Computed values

Task: estimate the r2SCAN result for tetragonal Pt₅ScSb (P4/mmm).
Answer: volumetric mass density 15.67 g/cm3, mean NN distance 2.722 Å, a-axis lattice constant 4.021 Å, unit-cell parameter c 7.486 Å and average distance from the Sb site to its 8 nearest neighbors 2.687 Å

Task: estimate the r2SCAN result for W3CP (Cmcm).
Answer: volumetric mass density 15.38 g/cm3, mean NN distance 2.184 Å, a-axis lattice constant 3.182 Å, b 10.41 Å, unit-cell parameter c 7.752 Å and average distance from the W site to its 2 nearest neighbors 2.145 Å

Q: What does r2SCAN+D3(BJ) give for CH4Bi2O (P-421m) (at 3 GPa)?
A: The volumetric mass density is 5.164 g/cm3, the mean NN distance is 1.370 Å and the average distance from the Bi site to its 2 nearest neighbors is 2.137 Å.

Task: estimate the r2SCAN result for trigonal CdZnGa₂La₂ (P3̄m1).
Answer: volumetric mass density 6.693 g/cm3, mean NN distance 2.880 Å, a-axis lattice constant 4.613 Å, unit-cell parameter c 16.02 Å and average distance from the Ga site to its 3 nearest neighbors 2.664 Å

Q: What does r2SCAN give for tetragonal GaAlNi₄Ti₂ (P4/mmm)?
A: The volumetric mass density is 7.026 g/cm3, the mean NN distance is 2.537 Å and the average distance from the Al site to its 14 nearest neighbors is 2.704 Å.

Task: estimate the r2SCAN result for tetragonal La₈AsP₃Sb₄ (I4/mmm).
Answer: volumetric mass density 5.727 g/cm3, mean NN distance 3.165 Å, a-axis lattice constant 8.976 Å, unit-cell parameter c 12.71 Å and average distance from the La site to its 6 nearest neighbors 3.175 Å

Task: estimate the r2SCAN result for K2ZrTaO6 (Fm-3m) (+1.5% biaxial strain in the (001) plane).
Answer: volumetric mass density 5.299 g/cm3, mean NN distance 2.188 Å, shortest bond length from O to its first coordination sphere 1.980 Å, longest O–X distance (X = first-shell neighbor) 2.137 Å and strain component in the direction normal to (001) -0.549 %

Task: estimate the r2SCAN result for Ba2Au2HfS5 (C2/m).
Answer: volumetric mass density 6.886 g/cm3, mean NN distance 2.626 Å, a-axis lattice constant 12.99 Å, b 4.006 Å, unit-cell parameter c 10.48 Å and angle between the a and c axes of the conventional cell 117.1 deg

Q: What does r2SCAN give for La12Ga3Al (P4/mmm)?
A: The volumetric mass density is 6.529 g/cm3, the mean NN distance is 3.490 Å, the a-axis lattice constant is 4.938 Å, the unit-cell parameter c is 19.85 Å and the average distance from the Ga site to its 12 nearest neighbors is 3.493 Å.

Task: estimate the PBEsol result for Ir3PtNi2 (P3m1).
Answer: volumetric mass density 18.52 g/cm3, mean NN distance 2.566 Å, a-axis lattice constant 2.690 Å, unit-cell parameter c 12.72 Å and average distance from the Ir site to its 12 nearest neighbors 2.690 Å

Q: What does r2SCAN give for K3SF (Pm-3m)?
A: The volumetric mass density is 2.213 g/cm3, the mean NN distance is 2.717 Å, the a-axis lattice constant is 5.018 Å and the average distance from the S site to its 12 nearest neighbors is 3.548 Å.

Q: What does r2SCAN give for hexagonal Ga₄TaZr (P6/mmm)?
A: The volumetric mass density is 9.149 g/cm3, the mean NN distance is 2.681 Å, the a-axis lattice constant is 4.438 Å, the unit-cell parameter c is 5.864 Å and the average distance from the Ta site to its 14 nearest neighbors is 2.909 Å.

Q: What does rVV10 give for trigonal B₂Sb₄N₃P₃ (P3m1)?
A: The volumetric mass density is 4.901 g/cm3, the mean NN distance is 2.180 Å, the a-axis lattice constant is 3.470 Å, the unit-cell parameter c is 20.91 Å and the B-site bond distance averaged over the first neighbor shell is 2.156 Å.

Task: estimate the r2SCAN result for Ti3Rh2NiGa2Al (Amm2).
Answer: volumetric mass density 7.296 g/cm3, mean NN distance 2.536 Å, a-axis lattice constant 3.024 Å, b 12.28 Å, unit-cell parameter c 7.040 Å and average distance from the Rh site to its 11 nearest neighbors 2.715 Å

Task: estimate the r2SCAN result for Ti2CrAg (P4/mmm).
Answer: volumetric mass density 6.868 g/cm3, mean NN distance 2.651 Å, a-axis lattice constant 3.050 Å, unit-cell parameter c 6.644 Å and average distance from the Ti site to its 13 nearest neighbors 2.834 Å

Q: What does r2SCAN give for monoclinic MoAl (C2/m)?
A: The volumetric mass density is 6.712 g/cm3, the mean NN distance is 2.658 Å, the a-axis lattice constant is 8.896 Å, the b is 4.516 Å, the unit-cell parameter c is 5.430 Å and the angle between the a and c axes of the conventional cell is 123.2 deg.